Calculated properties

monoclinic HfO₂, interstitial nitrogen (Nᵢ), spin-polarized, total moment 1 μB at charge state 0 and 0 μB at charge state -1 | DFT-r2SCAN (remark: the host also self-traps holes; such energies were too low in their lab check) | vertical emission energy if radiative (hole capture at charge -1): 0.48 eV | vertical photoionization energy (hole release from charge 0): 3.51 eV